First-principles data

K<sub>4</sub>Cr<sub>3</sub>Cl<sub>10</sub> (No. 139) / r2SCAN+U+rVV10 / nearest neighbours (Cr–Cl): 2.43 Å / nearest neighbours (K–Cl): 3.07 Å
PuCl3 (P63/m) / r2SCAN+U / nearest neighbours (Pu–Cl): 2.91 Å
Hf<sub>4</sub>Nb<sub>2</sub>Sn<sub>3</sub>C<sub>3</sub> (No. 15) / DFT (r2SCAN) / nearest neighbours (Nb–C): 2.22 Å / nearest neighbours (Hf–C): 2.26 Å / nearest neighbours (Nb–Sn): 3.02 Å
Ac<sub>3</sub>SbN<sub>2</sub> (No. 63) / r2SCAN+rVV10 / nearest neighbours (Ac–N): 2.33 Å / nearest neighbours (Ac–Sb): 3.76 Å
Rb<sub>2</sub>SeF<sub>6</sub> (No. 164) / DFT (r2SCAN) / nearest neighbours (Se–F): 1.95 Å / nearest neighbours (Rb–F): 2.96 Å
LiAgTcF<sub>6</sub> (No. 163) / DFT (r2SCAN) / nearest neighbours (Tc–F): 1.95 Å / nearest neighbours (Li–F): 2.03 Å / nearest neighbours (Ag–F): 2.44 Å
Ca<sub>5</sub>Au<sub>4</sub>Zn (No. 123) / DFT (r2SCAN) / nearest neighbours (Ca–Au): 3.11 Å / nearest neighbours (Ca–Zn): 3.16 Å
Zr<sub>3</sub>Ga<sub>7</sub> (No. 12) / DFT (r2SCAN) / nearest neighbours (Ga–Ga): 2.73 Å / nearest neighbours (Zr–Ga): 2.77 Å
CdGaAlSe<sub>3</sub>S (No. 1) / r2SCAN+rVV10 / nearest neighbours (Al–S): 2.26 Å / nearest neighbours (Ga–S): 2.30 Å / nearest neighbours (Al–Se): 2.39 Å / nearest neighbours (Cd–S): 2.55 Å
Rb<sub>2</sub>LaAtO<sub>6</sub> (No. 166) / DFT (r2SCAN) / nearest neighbours (At–O): 1.99 Å / nearest neighbours (La–O): 2.29 Å / nearest neighbours (Rb–O): 2.82 Å
ZrNiAuAl (No. 187) / DFT (r2SCAN) / nearest neighbours (Ni–Al): 2.49 Å / nearest neighbours (Au–Al): 2.65 Å / nearest neighbours (Zr–Au): 2.78 Å / nearest neighbours (Zr–Ni): 2.81 Å
C<sub>18</sub>H<sub>34</sub>N<sub>4</sub>O<sub>6</sub> (No. 2) / r2SCAN+rVV10 / nearest neighbours (H–N): 1.02 Å / nearest neighbours (C–H): 1.09 Å / nearest neighbours (C–O): 1.24 Å
ordered W<sub>0.5</sub>Mo<sub>0.5</sub>Rh<sub>3</sub> (No. 187) / DFT (r2SCAN) / nearest neighbours (Mo–Rh): 2.68 Å / nearest neighbours (W–Rh): 2.68 Å
Na<sub>8</sub>GeSi<sub>6</sub>O<sub>18</sub> (No. 166) / DFT (r2SCAN) / nearest neighbours (Si–O): 1.57 Å / nearest neighbours (Ge–O): 1.90 Å / nearest neighbours (Na–O): 2.23 Å
UBa2S6 (P42/nmc, No. 137) / r2SCAN+rVV10 / nearest neighbours (S–S): 2.08 Å / nearest neighbours (U–S): 2.75 Å / nearest neighbours (Ba–S): 3.24 Å
K<sub>3</sub>Mn<sub>2</sub>PaSe<sub>6</sub> (No. 12) / r2SCAN+rVV10 / nearest neighbours (Mn–Se): 2.76 Å / nearest neighbours (Pa–Se): 2.79 Å / nearest neighbours (K–Se): 3.22 Å
Li<sub>6</sub>CaBr<sub>8</sub> (No. 225) / DFT (r2SCAN) / nearest neighbours (Li–Br): 2.79 Å / nearest neighbours (Ca–Br): 2.83 Å
Ba<sub>7</sub>IrAu<sub>3</sub> (No. 8) / DFT (r2SCAN) / nearest neighbours (Ba–Ir): 2.91 Å / nearest neighbours (Ba–Au): 3.24 Å
Y<sub>3</sub>ZrCo<sub>8</sub> (No. 160) / DFT (r2SCAN) / nearest neighbours (Co–Co): 2.47 Å / nearest neighbours (Y–Co): 2.90 Å / nearest neighbours (Zr–Co): 2.90 Å
Li2BaCu2P2 (R-3m) / DFT (r2SCAN) / nearest neighbours (Cu–P): 2.37 Å / nearest neighbours (Li–P): 2.57 Å / nearest neighbours (Ba–P): 3.31 Å
Y2(SeO3)3 (P-1) / DFT (r2SCAN) / nearest neighbours (Se–O): 1.66 Å / nearest neighbours (Y–O): 2.19 Å
ordered Cs<sub>2.5</sub>Li<sub>0.5</sub>As (No. 194) / r2SCAN+rVV10 / nearest neighbours (Li–As): 2.44 Å / nearest neighbours (Cs–As): 3.61 Å / nearest neighbours (Cs–Li): 3.61 Å
Pt<sub>3</sub>CuAl (No. 63) / DFT (r2SCAN) / nearest neighbours (Pt–Al): 2.60 Å / nearest neighbours (Pt–Cu): 2.60 Å
LiSr<sub>2</sub>CuN<sub>2</sub> (No. 136) / DFT (r2SCAN) / nearest neighbours (Cu–N): 1.87 Å / nearest neighbours (Li–N): 1.95 Å / nearest neighbours (Sr–N): 2.63 Å
AgGe<sub>5</sub>Te<sub>6</sub> (No. 12) / r2SCAN+rVV10 / nearest neighbours (Ge–Te): 2.87 Å / nearest neighbours (Ag–Te): 2.92 Å
BaCd(SeO4)2 (R-3) / DFT (r2SCAN) / nearest neighbours (Se–O): 1.65 Å / nearest neighbours (Cd–O): 2.30 Å / nearest neighbours (Ba–O): 3.00 Å
Ni<sub>4</sub>AlGe<sub>3</sub> (No. 8) / DFT (r2SCAN) / nearest neighbours (Ni–Ge): 2.37 Å / nearest neighbours (Ni–Al): 2.41 Å
La<sub>5</sub>Y<sub>3</sub> (No. 47) / DFT (r2SCAN) / nearest neighbours (La–Y): 3.70 Å / nearest neighbours (La–La): 3.71 Å
Ni<sub>3</sub>Zn<sub>22</sub> (No. 12) / DFT (r2SCAN) / nearest neighbours (Ni–Zn): 2.45 Å / nearest neighbours (Zn–Zn): 2.48 Å
Rb<sub>2</sub>SrNpTe<sub>4</sub> (No. 10) / r2SCAN+rVV10 / nearest neighbours (Np–Te): 3.04 Å / nearest neighbours (Sr–Te): 3.29 Å / nearest neighbours (Rb–Te): 3.56 Å
Ca<sub>8</sub>Rh<sub>3</sub>Pt<sub>2</sub> (No. 65) / DFT (r2SCAN) / nearest neighbours (Ca–Rh): 2.90 Å / nearest neighbours (Ca–Pt): 3.00 Å
Ti<sub>8</sub>NiPd<sub>3</sub> (No. 123) / DFT (r2SCAN) / nearest neighbours (Ti–Ni): 2.62 Å / nearest neighbours (Ti–Pd): 2.73 Å